At the HSE06 level, PoAlGaS4 (I-4) (remark: doubtful: it includes the strain energy of another functional's geometry) shows a ΔE$_{mix}$ vs. I4/m PoAl$_{2}$S$_{4}$ and I4/m PoGa$_{2}$S$_{4}$ of 1.569 meV atom⁻¹.